DFT results

With rev-vdW-DF2//r²SCAN+rVV10, we obtain for the reaction [C4H9S]* + Hf(NMe2)4 → NMe2* + [C4H9S]Hf(NMe2)3 (Hf(NMe2)4 = tetrakis(dimethylamido)hafnium) at a full inhibitor layer of butanethiol (bound by BuSH → C4H9S* + H*; 0.8 per nm²) on bare amorphous HfO₂ substrate (slab cell with a surface area of 1.19 nm²) (remark: not checked against measurements; one patch of a glass that a learned potential made) a net reaction energy with reactants and products at infinite separation of 0.18 eV.
Calculations on the reaction [C5H4N]H* + MoCl5 → [C5H4N]MoCl4* + HCl at a full inhibitor layer of pyridine (bound by pyridine → C5H4N* + H*; 2.0 per nm²), less one molecule per cell, on OH-terminated a-MoO₃ (4.1 OH/nm²) as a model for molybdenum native oxide (slab cell with a surface area of 1.46 nm²) with r²SCAN+rVV10 (remark: not checked against measurements; one patch of a glass that a learned potential made) yield a ΔE_rxn (separated reactants → adsorbed products) of -0.07 eV and a net reaction energy with reactants and products at infinite separation of 0.55 eV.